Simulation summary

crystal  space group  method  real permittivity ε′ at 633 nm  optical dielectric constant (imaginary part, 633 nm)
Pt6Cu5B  Immm  r²SCAN  -5.1  23
NiCuZn2  P4/mmm  r²SCAN  -11  10
CoNi7  Fm-3m  r²SCAN  -14  25
Ni12GeSb3  P4/mmm  r²SCAN  -11  21
RhZnIn  Cmcm  r²SCAN  -3.3  9.7
La8SiTe4S3  R-3m  r²SCAN+rVV10  2.2  3.9
TbRuGa3  Pm-3m  r²SCAN  3.1  22
TiMoAs2  P-3m1  r²SCAN  -1.5  21
In5Ga2Sn4  C2/m  r²SCAN  -39  25
Y4Bi2AsTe  P2/m  r²SCAN+rVV10  9.1  9.2
ScZr3Ni2  Pmc21  r²SCAN  -1.1  22
Ti2NH  P3m1  r²SCAN  -2.8  22